Calculated properties

Calculations on Cd2HgF6 (Immm) with DFT-LDA yield an a-axis length of 3.789 Å, a unit-cell edge length b of 5.368 Å, a c lattice constant of 11.36 Å, a theoretical density of 7.753 g/cm3 and a mean NN distance of 2.304 Å.
With PBE+D3(BJ), we obtain for HfZrGe2O8 (Pmm2) an a-axis length of 3.359 Å, a unit-cell edge length b of 3.524 Å, a c lattice constant of 10.84 Å, a theoretical density of 7.030 g/cm3 and a mean NN distance of 1.949 Å.
Calculations on Cr3Fe3Sn2 (P-6m2) (ε_[0001] = -1%, uniaxial) with DFT (PBE) yield an a-axis length of 5.516 Å, a c lattice constant of 4.304 Å, a theoretical density of 8.213 g/cm3, a mean NN distance of 2.476 Å, a distance from tin to the closest atom in its first coordination shell of 2.764 Å and a first-shell Sn bond distance (max.) of 2.842 Å.
With r2SCAN meta-GGA, we obtain for MgZn2Te3 (Cm) (ε_[100] = +2%, uniaxial) an a-axis length of 16.69 Å, a unit-cell edge length b of 4.376 Å, a c lattice constant of 10.44 Å, a theoretical density of 4.876 g/cm3, a mean NN distance of 2.679 Å and a distance from magnesium to the closest atom in its first coordination shell of 2.751 Å.